SnP2S6, 2D sheet, +1% equibiaxial in-plane strain / PBE+D3 / IP: 6.51 eV